Calculated properties

r²SCAN run on TiSiO4 [P21/c], (001) surface, 9.5 Å film finished: VBM depth below vacuum = 6.67 eV
r2SCAN+rVV10 run on YCuMnTe3 [Cmcm], sheet, 1 layer finished: N(E) within ~0.2 eV of E_F = 0.060 states/eV per atom, spin polarization around the Fermi energy = 15.20 %, highest spin moment of any atom = 4.299 Bohr magnetons
HSE06 run on AgPdPt2Mg4 (11-20) [R-3m], 11.2-Å-thick slab finished: N(E) within ~0.2 eV of E_F = 0.306 states/eV per atom
HSE06 run on WLiRbO4 (100) [I-4], 11.5-Å-thick slab finished: electron affinity = 1.58 eV
PBEsol run on ordered ZrIn0.5Al0.5 [P4/mmm], point defect Cd_Al, 1/8 substitution finished: substitution energy = 0.75 eV
WC run on SiO2, (10-11)-oriented film, thickness of about 14 Å, with substitution of the outermost O by S finished: VBM depth below vacuum = 6.17 eV
r²SCAN run on CuAu (001) [I41/amd], 12.0-Å-thick slab finished: mean distance to the closest neighbouring atom = 2.673 angstrom, z_max − z_min of the slab's atomic positions = 10.20 angstrom, smallest interatomic separation = 2.653 angstrom
HSE06 run on AuCaSr2 (010) [Pnma], 20.6-Å-thick slab finished: workfunction = 2.58 eV